Pb3Sn2SeTe4 (space group I4/mmm), (110) surface, 12.6 Å film
functional: optB88-vdW
theoretical VBM–CBM gap: 0.7 eV

MgGaAlSe2STe (space group P1)
functional: PBEsol+D3(BJ)
theoretical VBM–CBM gap: 2.1 eV